Computed values

Crystal; Symmetry; System; Method; Remark; net magnetization [μB/atom]
D019 WCo3; P63/mmc, hexagonal; uniaxial [0001] strain of -3%, laterally clamped; WC; -; 0.17
Hf2VS3Se3; P3m1, trigonal; same cell size and shape as Hf2SnS3Se3; HSE; -; 0.11
Fe2PtPd; P4/mmm, tetragonal; -; r2SCAN+rVV10; -; 1.77
Ca2AlCoO5; P1, triclinic; -; v2-sregTM; not the ground state; 0.33
NaTlFe2O4; C2, monoclinic; -; mTASK; -; 0.00
Mn2Co3Al; Cmmm, orthorhombic; -; WC; -; 1.34
CaMnSi2O6; R-3; -1% uniaxial strain along [11-20]; LDA; -; 0.50
Ta2AlCo5; C222, orthorhombic; -; PBEsol+SOC; -; 0.23